compound, method, remark, "Eth (thermochemical, 0 K) [eV]"
gas-phase ion-pair formation e⁻ + Si(OMe)3(OiPr) → Si(OMe)2(OiPr)⁺ + OCH3⁻ + e⁻, ωB97M-V//ωB97X-D3(BJ), not checked against measurements, 9.68